DFT results

formula; symmetry; system; theory; remark; E_surf [J m⁻²]
(11-20) InGaMgO4 surface; R3m; 5.0 Å slab; DFT-PBE; doubtful: it includes the strain energy of another functional's geometry; 1.19
(11-20) AgRu surface; P-6m2; 4.0 Å slab; DFT-r2SCAN; doubtful: it includes the strain energy of another functional's geometry; 1.68
Cd5SSe4; R3m; (11-20) surface, 4.3 Å film; RPBE; doubtful: it includes the strain energy of another functional's geometry; 0.18
(0 0 1) Zr2TiC3 surface; Immm; 9.7 Å slab; DFT-PBEsol; doubtful: it includes the strain energy of another functional's geometry; 3.38